Calculated properties

Compound  Case  Theory  Remark  Atomic charge of Sn from Bader analysis [e]  Combined Bader charge of the ligands [e]  Displacement of the Sn atom away from the surface [Å]  Shortest tin–surface bond length [Å]  Number of surface atoms still bonded to the Sn atom
bare (110) surface of rutile SnO2  top Sn atom (originally bonded to 5 O) carrying 2 CH3COO (the surface has 2 H on its O atoms), 1.29 nm² surface cell  r2SCAN+rVV10  a state may be metastable; sensitive to the slab's thickness  2.58  -1.27  0.94  2.08  4